Simulation summary

r2SCAN+rVV10 gives triclinic AgTcH2F8 (P-1, triclinic) a mean spins with what they induce (Tc) of 2 μB.
r²SCAN gives HfPt12Sn3 (P4/mmm) a plasma frequency of 2.00 eV, a rms Fermi velocity of 3.04 ×10⁵ m/s, a resistivity times mean free path of 39.9 ×10⁻¹⁶ Ω m², a lowest plasma frequency of 1.72 eV, a highest plasma frequency of 2.12 eV and a resistivity times mean free path along best axis of 35.8 ×10⁻¹⁶ Ω m².
r²SCAN gives tetragonal Ca5AgAu2 (I4/mcm, tetragonal) a reflectance (450 nm) of 71 %, a reflectance (550 nm) of 74 %, a reflectance (633 nm) of 74 % and a reflectance (650 nm) of 74 %.
r2SCAN+U shifted to the HSE06 gap gives orthorhombic BiMnO3 a refractive index at long wavelengths of 2.67, an electronic permittivity of 7.11, a refractive index at 589 nm of 3.02, a birefringence at long wavelengths of 0.111, a birefringence at 589 nm of 0.279 and an onset of direct absorption at 1 per μm of 2.17 eV.
r²SCAN gives tetragonal NiCu5Zn2 (P4/mmm, tetragonal) a permittivity at 633 nm (ε1) of -15 and a permittivity at 633 nm (ε2) of 11.
r²SCAN gives monoclinic Ta2Rh3Pt4 (C2/m, monoclinic) a volume of 15.1 Å³ per atom.
r2SCAN+U predicts that Ca4Mg3FeSi8O24 (P1) has an elastic constant (C11) of 238 GPa, an elastic constant (C12) of 66.6 GPa, an elastic constant (C13) of 64.8 GPa, an elastic constant (C22) of 213 GPa, an elastic constant (C23) of 77.1 GPa and an elastic constant (C33) of 208 GPa.
r²SCAN predicts that tetragonal BaMg2CoGa (P4/mmm, tetragonal) has a plasma frequency of 2.06 eV, a rms Fermi velocity of 3.55 ×10⁵ m/s, a resistivity times mean free path of 45.0 ×10⁻¹⁶ Ω m², a lowest plasma frequency of 1.87 eV, a highest plasma frequency of 2.39 eV and a resistivity times mean free path along best axis of 31.8 ×10⁻¹⁶ Ω m².
r²SCAN predicts that orthorhombic Mg5Au2Ge (Pbam, orthorhombic) has an energy of formation of -0.40 eV per atom.
r²SCAN predicts that tetragonal Hf3MnCo2 (P4/mmm, tetragonal) has an absorption of a small sphere in water (400 to 700 nm) of 9.6 μm²/μm³ and an absorption of a small sphere in water (700 to 1350 nm) of 5.8 μm²/μm³.
r²SCAN gives Sr2V(PO4)3 (C2/c) a hole mass (along b) of 3.9 m_e, a hole mass (at 12° from the normal to the bc plane) of 5.9 m_e and a hole mass (at 12° from c) of 32 m_e.
HSE06 predicts that orthorhombic Cs3U2O7 (Cmcm, orthorhombic) has a computed band gap of 2.96 eV.
r²SCAN gives rhombohedral HfCu9In2 (R-3m, rhombohedral) a width of hyperbolic range of 0.00 eV and a mean interband ε2 from 800 to 2500 nm of 59.
r²SCAN gives shandite Rh3Sn2S2 (R-3m, rhombohedral) a magnetisation of 0.050 T and a spin polarisation at Fermi level of 5 %.
r²SCAN predicts that MgZr2Nb (P4/mmm) has a unscreened plasma energy of free electrons of 3.71 eV, a least unscreened plasma energy over polarisations of 3.35 eV, a lowest plasmon of 16.39 eV, a sunlight absorbed by an opaque piece of 40 %, a daylight through a 10 nm film of 21 % and a width of hyperbolic range of 0.00 eV.
r2SCAN+U gives SrMn(CO3)2 (R-3) a mean spins with what they induce (Mn) of 5 μB.
r2SCAN+U+rVV10 predicts that triclinic KAg2VBr6 (P1, triclinic) has an electron density of states mass of 2.5 m_e, an effective density of conduction states at 300 K of 9.8e+19 per cm³, a distance to the next conduction band of its spin of 1.29 eV, a distance to the conduction bottom of the other spin of 1.38 eV, a hole mass of 1.5 m_e and a hole density of states mass of 2.6 m_e.
r2SCAN+rVV10 shifted to the HSE06 gap gives C5H9ErN2O8 (C2221) (remark: 4f levels left out) an onset of direct absorption at 1 per μm of 6.43 eV, a computed onset above band gap of 0.09 eV, an onset of direct absorption at 10 per μm of 6.78 eV, a direct absorption at 589 nm of 0.00 per μm and an efficiency of an ideal solar cell 0.5 μm thick by direct absorption of 0.0 %.
r²SCAN gives rhombohedral La2Pd15Ag2 (R-3m, rhombohedral) a reflectance (450 nm) of 55 %, a reflectance (550 nm) of 55 %, a reflectance (633 nm) of 55 % and a reflectance (650 nm) of 56 %.
r²SCAN predicts that orthorhombic SrCuVO4(OH) (P212121, orthorhombic) has a bulk over shear modulus of 1.89, a longitudinal sound speed of 5.38 km/s, a transverse sound speed of 2.99 km/s, a mean sound speed of 3.33 km/s, a Debye temperature of 435 K and a minimum lattice thermal conductivity of 1.2 W/(m K).
HSE06 predicts that triclinic ZnNi2AsO6 (P1, triclinic) has a computed band gap of 2.15 eV.
r2SCAN+rVV10 predicts that monoclinic BaAu2BiSb (P21/m, monoclinic) (remark: metallic, and in good metals electrons carry most of the heat) has a bulk over shear modulus of 3.02, a longitudinal sound speed of 3.05 km/s, a transverse sound speed of 1.46 km/s, a mean sound speed of 1.64 km/s, a Debye temperature of 163 K and a minimum lattice thermal conductivity of 0.37 W/(m K).
HSE06 predicts that MnV4S8 (F-43m) has a computed least direct gap of 1.30 eV.
r²SCAN gives CaMg5 (Cmmm) a reflectance (450 nm) of 79 %, a reflectance (550 nm) of 83 %, a reflectance (633 nm) of 84 % and a reflectance (650 nm) of 84 %.